Simulation summary

formula  symmetry  system  method  remark  magnetization M [Bohr magnetons per atom]
tetragonal Zn7CuO8  P4/mmm, no. 123  (110) in-plane biaxial strain of +2%  r2SCAN+rVV10  -  0.06
Ru3CrN4  R-3m  on the lattice of Ti3CrN4  PBEsol  doubtful  0.00
orthorhombic Li2RuO3  Immm, no. 71  -  LAK  -  0.33
cubic Ca3IrO6  Fm-3m, no. 225  -  PBEsol+SOC  -  0.00
trigonal Zr2PdMn3Al2  P3m1, no. 156  (10-10) in-plane biaxial strain of -0.8%  r2SCAN  -  1.25
tetragonal Mn2Au3  I4/mmm, no. 139  (001) in-plane biaxial strain of +3%  LDA  -  1.56
orthorhombic CaCu3O4  Cmmm, no. 65  ε = -1.5% along [010], all other strain components zero  PBEsol  -  0.03
orthorhombic NiAg  Pmma, no. 51  -  HISS  -  0.49
MnAg5  Amm2  -  HSE06  not the ground state  0.76
orthorhombic VFeIrNi  Pmmm, no. 47  (001) in-plane biaxial strain of -0.5%  r2SCAN  doubtful  0.43
CrHf2NbN4  I-4m2  -  r2SCAN  -  0.41
orthorhombic TaRuCoAl  Pmmm, no. 47  cell parameters taken from TaRuCoCu  SOGGA  -  0.00
trigonal VMo2S4Te2  P3m1, no. 156  cell parameters taken from WMo2S4Te2  HLE17  -  0.13
orthorhombic Mn5Co6Si  Immm, no. 71  (001) in-plane biaxial strain of +4.5%, no out-of-plane cell relaxation  r2SCAN  -  1.76
rhombohedral Cs2FeSe2O6  R-3m, no. 166  -  B3LYP  -  0.36
tetragonal Cu2CoHfSe4  I-42m, no. 121  -  vdW-DF-cx  -  0.37
AgMnTe2  Cm  -  r2SCAN  -  0.00
orthorhombic Co3Pd4Ni  Pmm2, no. 25  +1% strain applied along the [010] axis  HSE12s  -  1.15
trigonal Cs2PuCl6  P-3m1, no. 164  -  PBEsol  -  0.44
tetragonal CaCuFeGe2  I-4m2, no. 119  (001) in-plane biaxial strain of -2.4%  r2SCAN  not the ground state  0.57
tetragonal LuMn2Si2  I4/mmm, no. 139  -  r2SCAN  -  0.90
orthorhombic TbRu2GeC  Cmcm, no. 63  -  r2SCAN  -  1.22
monoclinic MnCo4Pd  P2/m, no. 10  -  N12  -  1.71
monoclinic ScBi3Ru2O9  C2/m, no. 12  pressure: 20 GPa  PBEsol  -  0.00